Calculated properties

hydroxylated cubic bixbyite In2O3(111) (3.4 bridging OH/nm²), surface In atom (bonded to 5 O, and to O of the adsorbate; 1.4 Å below the adsorbate-free surface's top heavy atom; one of 2 alike) beside the adsorbed product of the step OH* + CF3COOH → O2CCF3* + H2O, coverage 0.56 per nm² by r²SCAN on r²SCAN+rVV10 geometries (remark: the product may have lower forms) => Bader charge of In (ground state) 1.96 e, Bader charge of In (with the core hole, counting its charge) 2.40 e, range of the initial-state In 3d5/2 shifts over the like atoms (highest less lowest) 0.25 eV
beta-Ga2O3 (space group C2/m), In on Ga's site next to Si on Ga's site, charge +1, on the Ga site with 6 O at 1.94 to 2.07 Å and the Ga site with 4 O at 1.84 to 1.87 Å, atom: In with 6 O at 2.08 to 2.19 Å, part of the defect by DFT (r2SCAN) => Bader charge of In (ground state) 1.98 e